r2SCAN with HSE06 band edges gives a missing O atom in ilmenite MgSnO3 (remark: further charges may be stable) an unpaired-electron count n_unp at a net charge of +2 of 0.00, an unpaired-electron count n_unp at a net charge of +1 of 1 and an unpaired-electron count n_unp at a net charge of 0 of 0.00.

r2SCAN with HSE06 band edges gives Sb-site W in ZnSb2O6 in #136 (remark: further charges may be stable) an unpaired-electron count n_unp at a net charge of +1 of 0.00 and an unpaired-electron count n_unp at a net charge of 0 of 1.

r2SCAN with HSE06 band edges gives a missing Na atom in pectolite (NaCa2Si3O8(OH)) (remark: further charges may be stable) an unpaired-electron count n_unp at a net charge of 0 of 1 and an unpaired-electron count n_unp at a net charge of -1 of 0.00.

r2SCAN with HSE06 band edges gives a missing F atom in BaAlF5 in #14 (Wyckoff 4e, x = 0.43, y = 0.62, z = 0.45) an unpaired-electron count n_unp at a net charge of +1 of 0.00, an unpaired-electron count n_unp at a net charge of 0 of 1 and an unpaired-electron count n_unp at a net charge of -1 of 0.00.

r2SCAN with HSE06 band edges gives O vacancy in Sc3GaO6 in R-3 (site 18f at 0.03 0.21 0.4) (remark: further charges may be stable) an unpaired-electron count n_unp at a net charge of +2 of 0.00, an unpaired-electron count n_unp at a net charge of +1 of 1 and an unpaired-electron count n_unp at a net charge of 0 of 0.00.

r2SCAN with HSE06 band edges predicts that Sb-site W in double perovskite Ba2DySbO6 (remark: further charges may be stable) has an unpaired-electron count n_unp at a net charge of +1 of 0.00, an unpaired-electron count n_unp at a net charge of 0 of 1 and an unpaired-electron count n_unp at a net charge of -1 of 2.

r2SCAN with HSE06 band edges gives Y-site Mg in Gd2S3-type Y2O3 in #62 (multiplicity 4, Wyckoff letter c, fractional position 0.18, 0.25, 0.2) an unpaired-electron count n_unp at a net charge of +1 of 0.00, an unpaired-electron count n_unp at a net charge of 0 of 1 and an unpaired-electron count n_unp at a net charge of -1 of 0.00.

r2SCAN with HSE06 band edges predicts that In-site Mg in Ca3In2Si3O12 garnet (remark: further charges may be stable) has an unpaired-electron count n_unp at a net charge of 0 of 1 and an unpaired-electron count n_unp at a net charge of -1 of 0.00.

r2SCAN with HSE06 band edges gives Cl on S's site in FePS in P21/c an unpaired-electron count n_unp at a net charge of +1 of 0.00 and an unpaired-electron count n_unp at a net charge of 0 of 1.

r2SCAN with HSE06 band edges predicts that V on Ta's site in Aurivillius-phase SrBi2Ta2O9 in Cmc21 (remark: further charges may be stable) has an unpaired-electron count n_unp at a net charge of +2 of 0.00, an unpaired-electron count n_unp at a net charge of 0 of 0.00, an unpaired-electron count n_unp at a net charge of -1 of 1 and an unpaired-electron count n_unp at a net charge of -2 of 2.

r2SCAN+rVV10 with HSE06 band edges predicts that interstitial H in 2H-WSe2 in P63/mmc has an unpaired-electron count n_unp at a net charge of +1 of 0.00, an unpaired-electron count n_unp at a net charge of 0 of 1 and an unpaired-electron count n_unp at a net charge of -1 of 0.00.

r2SCAN+rVV10 with HSE06 band edges gives I-site O in Rb3Tl2I5 in #12 (multiplicity 2, Wyckoff letter c, fractional position 0, 0, 0.5) an unpaired-electron count n_unp at a net charge of +1 of 0.00, an unpaired-electron count n_unp at a net charge of 0 of 1 and an unpaired-electron count n_unp at a net charge of -1 of 0.00.